Computed values

Crystal, Space group, System, Method, Remark, Result
Y2CrO6, I-42m, -, HSE, -, electronic permittivity 3.81; refractive index 1.95; birefringence 0.027; reflectance below the gap 0.104; electronic polarisability 14.1 Å³ per formula unit
CeLi2N2, "P-3m1, trigonal", -, r²SCAN, -, energy above hull 0.0 meV/atom; cohesive energy 4.46 eV/atom; density 5.02 g/cm³
As2BaCa2, "P-3m1, trigonal", -, r²SCAN+rVV10, -, energy above hull 0.0 meV/atom; cohesive energy 3.97 eV/atom; density 3.75 g/cm³
AsCu3O4, "P-43m, cubic", -, r²SCAN, -, bulk modulus 115 GPa
SrMg2V2O8, I41cd, at 600 K, r²SCAN, -, lattice thermal conductivity (a) 1.3 W/(m K); lattice thermal conductivity (b) 1.3 W/(m K); lattice thermal conductivity (c) 1.8 W/(m K)
MgP4, "P21/c, monoclinic", -, r²SCAN, -, rms displacement along one axis at 0 K (Mg) 0.063 Å; rms displacement along one axis at 0 K (P) 0.049 Å
Ba4Lu6O13, "Iba2, orthorhombic", -, r²SCAN, -, electronic permittivity 3.89; ionic permittivity 13.2; refractive index 1.97; birefringence 0.027; reflectance below the gap 0.107; electronic polarisability 44.7 Å³ per formula unit
CsI, Fm-3m, electrons, HSE06 with spin–orbit coupling, -, Seebeck coefficient at 900 K (doping 1e+18 per cm³) -519 μV/K; Seebeck coefficient at 900 K (doping 1e+19 per cm³) -325 μV/K; Seebeck coefficient at 900 K (doping 1e+20 per cm³) -164 μV/K
Th, Fm-3m, -, PBEsol with spin–orbit coupling, -, coupling weighted logarithmic mean phonon energy 9.5 meV; coupling weighted root mean square phonon energy 10 meV; lambda times mean square phonon energy 52 meV²; phonon energy below which half of lambda lies 9.5 meV; highest phonon energy 16 meV
wurtz-kesterite Li2S4SnZn, -, holes, r²SCAN with spin–orbit coupling, -, Seebeck coefficient at 300 K (doping 1e+18 per cm³) 567 μV/K; Seebeck coefficient at 300 K (doping 1e+19 per cm³) 372 μV/K; Seebeck coefficient at 300 K (doping 1e+20 per cm³) 199 μV/K; Seebeck coefficient at 300 K (doping 1e+21 per cm³) 84 μV/K
AgO3Y, "Pbcm, orthorhombic", -, r²SCAN, -, isochoric specific heat at 298 K 0.405 J/(g K)
CaIn2O6Sn, "R3, rhombohedral", -, r²SCAN, signs depend on the cell's orientation, second-harmonic coefficient (d33) -1.41 pm/V; second-harmonic coefficient (d11) 1.14 pm/V; second-harmonic coefficient (d31) -0.64 pm/V; second-harmonic coefficient (d22) 0.26 pm/V
Mg3MoO6, "R3, rhombohedral", holes, HSE06 with spin–orbit coupling, -, highest power factor over relaxation time (300 K) 15 ×10¹⁰ W/(m K² s); highest power factor over relaxation time (600 K) 28 ×10¹⁰ W/(m K² s); highest power factor over relaxation time (900 K) 30 ×10¹⁰ W/(m K² s)
Se4Sn5Te, "C2/m, monoclinic", holes, HSE06 with spin–orbit coupling, -, highest power factor over relaxation time (300 K) 21 ×10¹⁰ W/(m K² s); highest power factor over relaxation time (600 K) 59 ×10¹⁰ W/(m K² s); highest power factor over relaxation time (900 K) 95 ×10¹⁰ W/(m K² s)
Ag2CaO12V4, "P4/nbm, tetragonal", at 600 K, r²SCAN, -, cubic forces at classical thermal displacements percent of harmonic 22; four phonon percent of heat carrying phonons scattering 27; tunnelling percent of conductivity 53
Br6K4Mg, "R-3c, rhombohedral", -, r²SCAN+rVV10, -, "rms displacement at 298 K (K, c) 0.161 Å; rms displacement at 298 K (K, perpendicular to c) 0.173 Å; rms displacement at 298 K (Mg, c) 0.126 Å; rms displacement at 298 K (Mg, perpendicular to c) 0.132 Å; rms displacement at 298 K (Br, c) 0.145 Å; rms displacement at 298 K (Br, perpendicular to c) 0.149 Å"